Computed values

Compound	System	Theory	Remark	Maxwellian electron-impact ionization rate coefficient at T_e = 2 eV [m³/s]	Maxwellian electron-impact ionization rate coefficient at T_e = 3 eV [m³/s]	Maxwellian electron-impact ionization rate coefficient at T_e = 5 eV [m³/s]	Maxwellian electron-impact ionization rate coefficient at T_e = 10 eV [m³/s]
gaseous PtMe3(OH)	name: hydroxotrimethylplatinum	binary-encounter-Bethe (BEB) theory on G0W0 levels//ωB97X-D3(BJ)	not checked against measurements	5.7e-16	4.4e-15	2.7e-14	1.4e-13
gaseous ReH3	name: rhenium trihydride	binary-encounter-Bethe (BEB) theory on G0W0 levels//ωB97X-D3(BJ)	not checked against measurements; a ground state's spin is unsure	3.3e-16	2.5e-15	1.4e-14	6.5e-14
gaseous MoO2Cl2(OH2)	name: aquadichlorodioxomolybdenum	binary-encounter-Bethe (BEB) theory on G0W0 levels//ωB97X-D3(BJ)	not checked against measurements	2.1e-16	2.2e-15	1.7e-14	1e-13
gaseous TaO2H	name: hydridodioxotantalum	binary-encounter-Bethe (BEB) theory on G0W0 levels//ωB97X-D3(BJ)	not checked against measurements	1.7e-16	1.6e-15	1.1e-14	5.9e-14
gaseous CF3C≡CF	name: tetrafluoropropyne	binary-encounter-Bethe (BEB) theory on G0W0 levels//ωB97X-D3(BJ)	not checked against measurements	5.6e-17	6.5e-16	5.9e-15	4.2e-14
gaseous SnMe(vinyl)	name: methyl(vinyl)tin	binary-encounter-Bethe (BEB) theory on G0W0 levels//ωB97X-D3(BJ)	not checked against measurements	8.3e-16	5.1e-15	2.6e-14	1.1e-13
gaseous As(SiH3)3	name: tris(silyl)arsine	binary-encounter-Bethe (BEB) theory on G0W0 levels//ωB97X-D3(BJ)	not checked against measurements	6.6e-16	5.2e-15	3.2e-14	1.5e-13
gaseous CoHF	name: fluorohydridocobalt	binary-encounter-Bethe (BEB) theory on Hartree-Fock orbitals with an ωB97M-V threshold	not checked against measurements	6.7e-17	6.6e-16	4.9e-15	2.8e-14
gaseous BH(OH)2	name: dihydroxyborane	binary-encounter-Bethe (BEB) theory on Hartree-Fock orbitals with an ωB97M-V threshold	not checked against measurements	3.4e-17	4.3e-16	4e-15	2.7e-14
gaseous Zr(NHMe)(OMe)3	name: trimethoxo(methylamido)zirconium	binary-encounter-Bethe (BEB) theory on G0W0 levels//ωB97X-D3(BJ)	not checked against measurements	7.4e-16	5.6e-15	3.4e-14	1.7e-13
gaseous (SiH2O)3	name: cyclotrisiloxane	binary-encounter-Bethe (BEB) theory on G0W0 levels//ωB97X-D3(BJ)	not checked against measurements	1.7e-16	1.9e-15	1.5e-14	9.1e-14
gaseous CFBrI	name: bromofluoroiodomethyl radical	binary-encounter-Bethe (BEB) theory on G0W0 levels//ωB97X-D3(BJ)	not checked against measurements	4.4e-16	3.3e-15	2e-14	9.4e-14
gaseous CdI	name: cadmium monoiodide	binary-encounter-Bethe (BEB) theory on G0W0 levels//ωB97X-D3(BJ)	not checked against measurements	8.9e-16	5.4e-15	2.6e-14	1e-13
gaseous PF2Br	name: bromodifluorophosphine	binary-encounter-Bethe (BEB) theory on G0W0 levels//ωB97X-D3(BJ)	not checked against measurements	1.6e-16	1.5e-15	1e-14	5.7e-14
gaseous Ru(CO)3(CNMe)	name: tricarbonyl(methyl isocyanide)ruthenium	binary-encounter-Bethe (BEB) theory on G0W0 levels//ωB97X-D3(BJ)	not checked against measurements	1.3e-15	7.2e-15	3.6e-14	1.6e-13
gaseous BMe2(tBu)	name: (tert-butyl)dimethylborane	binary-encounter-Bethe (BEB) theory on G0W0 levels//ωB97X-D3(BJ)	not checked against measurements	3.4e-16	3.3e-15	2.5e-14	1.4e-13